Simulation summary

bare cubic TaN(100), distorted, surface Ta atom (bonded to 5 N, and to N of the adsorbate; 0.5 Å below the adsorbate-free surface's top heavy atom; one of 3 alike) beside intact adsorbed ZrCp(NMe2)3, coverage 0.65 per nm²
functional: PBEsol ΔSCF on r²SCAN+rVV10 geometries
remark: its lab check passed, but had no case like this; the thin slab distorts; the surface is metastable, as it has a lower form; the slab is probably too thin, so it may be 0.4 eV off
core-level Ta 4f7/2 binding-energy shift (relative to the substrate's own line): -0.14 eV

bare Ge(100) in the p(2×2) buckled-dimer reconstruction, Ta atom (in C8H24N4Ta; bonded to 4 N, and to Ge of the surface) of the adsorbed product of the step Ta(NMe2)5 → Ta(NMe2)4* + NMe2*, coverage 0.78 × 10¹⁴ cm⁻²
functional: HSE06 ΔSCF on r²SCAN+rVV10 geometries
remark: not checked against measurements; the product may have lower forms; less sure, as electrons probably drifted into a level that the hole pulls down; less sure for a transition metal in a compound
core-level Ta 4f7/2 binding-energy shift (relative to Ta bonded to 5 N in gaseous Ta(NMe2)5): 0.15 eV

amorphous Ta2O5 with 4.7 OH groups/nm², surface Ta atom (bonded to 5 O, and to O of the adsorbate; 3.8 Å below the adsorbate-free surface's top heavy atom) beside intact adsorbed MeOH, coverage 0.79 × 10¹⁴ cm⁻²
functional: PBEsol ΔSCF on r²SCAN+rVV10 geometries
remark: its lab check passed, but had no case like this; one small patch, and a learned potential made the glass; the surface is metastable, as it has a lower form; less sure for a transition metal in a compound
core-level Ta 4f7/2 binding-energy shift (relative to the substrate's own line): -0.20 eV